1. tetragonal ordered InAs0.5Sb0.5(101) surface (P4/nmm), 8.5 Å film: HSE06 electronic density of states near the Fermi level (within about 0.2 eV) 0.313 states/eV per atom
2. Y3PtGa3Sn2 (P-62m), (10-10) surface, 18.8 Å film: HSE06 electronic density of states near the Fermi level (within about 0.2 eV) 0.297 states/eV per atom
3. tetragonal ZnTi(101) surface (P4/mmm), 13.5 Å film: r2SCAN+rVV10 electronic density of states near the Fermi level (within about 0.2 eV) 1.118 states/eV per atom
4. tetragonal Sn2Ni4Sm(100) surface (I4/mcm), 7.6 Å film: GGA-PBEsol electronic density of states near the Fermi level (within about 0.2 eV) 2.201 states/eV per atom, spin polarization ratio near the Fermi energy 61.77 %, maximum atom-resolved spin moment 5.636 Bohr magnetons
5. monoclinic Mn2V6Ti(100) surface (C2/m), 4.4 Å film: GGA-PBEsol (remark: doubtful) electronic density of states near the Fermi level (within about 0.2 eV) 1.150 states/eV per atom, spin polarization ratio near the Fermi energy 6.22 %, maximum atom-resolved spin moment 2.849 Bohr magnetons
6. ScAgGe (P-62m): r²SCAN electronic density of states near the Fermi level (within about 0.2 eV) 0.155 states/eV per atom
7. hexagonal In3PdRh2Y3(10-10) surface (P-62m), 12.9 Å film: SCAN+rVV10 electronic density of states near the Fermi level (within about 0.2 eV) 0.698 states/eV per atom
8. orthorhombic AgAu2(100) surface (Pnma), 8.7 Å film: r2SCAN+SOC (remark: doubtful) electronic density of states near the Fermi level (within about 0.2 eV) 0.283 states/eV per atom
9. Fe3CoPt4 (P4/mmm), (110) surface, 5.7 Å film: GGA-PBEsol electronic density of states near the Fermi level (within about 0.2 eV) 1.159 states/eV per atom, spin polarization ratio near the Fermi energy -50.86 %, maximum atom-resolved spin moment 3.184 Bohr magnetons
10. rhombohedral Pd2Mo (R-3m): BLYP electronic density of states near the Fermi level (within about 0.2 eV) 1.103 states/eV per atom, Fermi velocity averaged over the Fermi surface 3.925 10⁵ m/s
11. tetragonal Al2InZn2(100) surface (I4/mmm), 5.9 Å film: HSE06 electronic density of states near the Fermi level (within about 0.2 eV) 0.390 states/eV per atom
12. AgY2Mg, film with its surfaces parallel to the (110) planes, about 10 Å thick, with Cu for the outermost Ag: rev-vdW-DF2 electronic density of states near the Fermi level (within about 0.2 eV) 1.074 states/eV per atom
13. monoclinic SnAg5 (C2/m): HSE06 electronic density of states near the Fermi level (within about 0.2 eV) 0.211 states/eV per atom
14. trigonal AlTaSi (P3_212): GGA-PBEsol electronic density of states near the Fermi level (within about 0.2 eV) 0.438 states/eV per atom
15. SrScSn, (100) film, about 7 Å thick (on the ordered crystal's own axes): rev-vdW-DF2 electronic density of states near the Fermi level (within about 0.2 eV) 1.514 states/eV per atom
16. hexagonal ZrPo(10-10) surface (P6_3/mmc), 13.0 Å film: BLYP electronic density of states near the Fermi level (within about 0.2 eV) 0.518 states/eV per atom
17. monoclinic ReTa2S5Se (Cm): HSE06+D3(BJ) electronic density of states near the Fermi level (within about 0.2 eV) 0.301 states/eV per atom
18. LaIrGe2Si (I4mm), (100) surface, 6.6 Å film: vdW-DF2 (remark: doubtful) electronic density of states near the Fermi level (within about 0.2 eV) 0.423 states/eV per atom
19. monoclinic Ni2PdGe2(010) surface (Pm), 12.9 Å film: GGA-PBEsol electronic density of states near the Fermi level (within about 0.2 eV) 0.503 states/eV per atom
20. ZrYGe, film with its surfaces parallel to the (100) planes, about 8 Å thick (on the ordered crystal's own axes), with La for the outermost Y: r²SCAN electronic density of states near the Fermi level (within about 0.2 eV) 0.937 states/eV per atom
21. tetragonal diiron silicide (P4/mmm): vdW-DF2 electronic density of states near the Fermi level (within about 0.2 eV) 0.648 states/eV per atom, spin polarization ratio near the Fermi energy 30.86 %, maximum atom-resolved spin moment 2.555 Bohr magnetons
22. tetragonal Pt8Sb (I4/mmm): SCAN+rVV10 electronic density of states near the Fermi level (within about 0.2 eV) 0.985 states/eV per atom
23. monoclinic SnSb3Te6 (Cm), 2D sheet, 2 layers: HSE06+D3(BJ) electronic density of states near the Fermi level (within about 0.2 eV) 0.284 states/eV per atom
24. orthorhombic La2Mg (Cmcm): GGA-PBEsol electronic density of states near the Fermi level (within about 0.2 eV) 1.160 states/eV per atom